Computed values

wurtzite aluminum nitride, Zn dopant on an Al site, charge +1, spin 1, about Cs symmetry, nucleus: N with 3 Al at 1.91 Å and 1 Zn at 2.15 Å, with the most spin, mean of 2 alike
functional: PBEsol on HSE06 geometries
a_iso(¹⁴N): 4.55 MHz
¹⁴N dipolar HFCC A_dip (A∥ = A_iso + 2A_dip): 8.06 MHz
¹⁴N NQCC: 3.31 MHz
integrated spin magnetization in the atom's Voronoi volume: 0.384 electrons

c-boron nitride, B antisite on the N site, charge +3, spin 1/2, about C1 symmetry, nucleus: N with 5 B at 1.58 to 1.71 Å, 1.7 Å from the atom with the most spin
functional: HSE06
remark: this charge is never the stable one
a_iso(¹⁴N): 7.39 MHz
¹⁴N dipolar HFCC A_dip (A∥ = A_iso + 2A_dip): 2.34 MHz
¹⁴N NQCC: 2.22 MHz
EFG asymmetry (Vxx − Vyy)/Vzz: 0.40
integrated spin magnetization in the atom's Voronoi volume: 0.035 electrons
spin-up minus spin-down s occupation in the atom's PAW sphere: 0.003 electrons